Calculated properties

AsH3 on the bare AlN(10-10) surface, coverage 1.08 per nm², intact; r2SCAN+rVV10 (remark: at best metastable, as a reacted form is lower in r2SCAN+rVV10); E_def(surface) 0.11 eV; adsorbate deformation energy 0.10 eV; ΔE_int of the deformed adsorbate and slab -1.16 eV; nonlocal correlation contribution to the adsorption energy (dispersion) -0.19 eV; zero-point energy change upon adsorption (ΔZPE) 0.07 eV; highest harmonic ν̃ of the adsorbate 2294 cm-1
CF2 adsorbed on fluorinated hexagonal La2O3(0001), with 15.0 F per nm², coverage 0.83 per nm², intact; r2SCAN+rVV10 (remark: one of several forms of this termination; the surface is metastable, as it has a lower form); E_def(surface) 0.05 eV; adsorbate deformation energy 0.01 eV; ΔE_int of the deformed adsorbate and slab -0.66 eV; nonlocal correlation contribution to the adsorption energy (dispersion) -0.16 eV; zero-point energy change upon adsorption (ΔZPE) 0.06 eV; highest harmonic ν̃ of the adsorbate 1272 cm-1
RuO4 adsorbed on hydroxylated β-Ga2O3(010), with 5.8 terminal OH and 5.8 bridging OH per nm², coverage 0.73 per nm², intact; r2SCAN+rVV10; E_def(surface) 0.18 eV; adsorbate deformation energy 0.22 eV; ΔE_int of the deformed adsorbate and slab -1.18 eV; nonlocal correlation contribution to the adsorption energy (dispersion) -0.34 eV; zero-point energy change upon adsorption (ΔZPE) 0.03 eV; highest harmonic ν̃ of the adsorbate 977 cm-1
W(CO)6 on 1 ML Cl-capped Si(111) (one Cl atop each top Si), coverage 0.87 per nm², intact; r2SCAN+rVV10; E_def(surface) 0.00 eV; adsorbate deformation energy 0.00 eV; ΔE_int of the deformed adsorbate and slab -0.33 eV; nonlocal correlation contribution to the adsorption energy (dispersion) -0.27 eV
CF4 adsorbed on α-cristobalite SiO2(101) with 4.9 F per nm², coverage 0.61 per nm², intact; r2SCAN+rVV10; E_def(surface) 0.00 eV; adsorbate deformation energy 0.00 eV; ΔE_int of the deformed adsorbate and slab -0.24 eV; nonlocal correlation contribution to the adsorption energy (dispersion) -0.15 eV; zero-point energy change upon adsorption (ΔZPE) 0.01 eV; highest harmonic ν̃ of the adsorbate 1253 cm-1
MgCp2 adsorbed on bare GaAs(110), coverage 0.74 per nm², intact; r2SCAN+rVV10 (remark: partly dissociated, with a bond stretched by over 18%); E_def(surface) 0.59 eV; adsorbate deformation energy 1.75 eV; ΔE_int of the deformed adsorbate and slab -3.31 eV; nonlocal correlation contribution to the adsorption energy (dispersion) -0.52 eV
B2H6 adsorbed on bare monoclinic HfO2(001), coverage 0.95 per nm², intact; r2SCAN+rVV10 (remark: the surface is metastable, as it has a lower form; at best metastable, as a reacted form is lower in r2SCAN+rVV10; a bond of the surface opens); E_def(surface) 0.30 eV; adsorbate deformation energy 0.09 eV; ΔE_int of the deformed adsorbate and slab -1.30 eV; nonlocal correlation contribution to the adsorption energy (dispersion) -0.27 eV
GaEt3 adsorbed on bare rutile TiO2(110), coverage 0.87 per nm², intact; r2SCAN+rVV10 (remark: at best metastable, as a reacted form is lower in r2SCAN+rVV10); E_def(surface) 0.28 eV; adsorbate deformation energy 0.54 eV; ΔE_int of the deformed adsorbate and slab -2.18 eV; nonlocal correlation contribution to the adsorption energy (dispersion) -0.70 eV